Computed values

1. Si-doped Σ9 (114)[1-10] symmetric tilt grain boundary of fcc Cu, most open Cu substitutional site, solute coverage 1/1.08 nm⁻²: DFT (r2SCAN) (remark: this method missed its lab check) energy change on moving the solute from a substitutional site in bulk Cu to the segregation site 0.21 eV